First-principles data

## Ga2In2PSbAs2 [#5]
DFT-PBE results
In2Ga2PAs3–In2Ga2PSb3 mixing energy (C2 endmembers as reference): 6.619 meV/atom